Computed values

Q: What does r²SCAN with half a core hole give for an O atom (neighbours In at 2.06 Å (which has 4 O), Zn at 2.16 Å (5 O), In at 2.21 Å (6 O), In at 2.24 Å (6 O)) in amorphous InGaZnO$_{4}$ (defect-free, quenched sample 8, 1 eV broadening, energy scale calibrated to ZnO's measured peak) (remark: such values missed their lab check; a learned potential made the glass)?
A: The E$_{onset}$ (O K-edge, σ = 0.25 Mb) is 531.23 eV, the center of gravity of the O K-edge absorption from 528 to 548 eV is 538.41 eV, the E$_{peak}$ (O K-edge XAS, peak 1 of 2) is 533.1 eV and the energy of the 2nd of 2 peaks in the O K-edge XANES is 537.7 eV.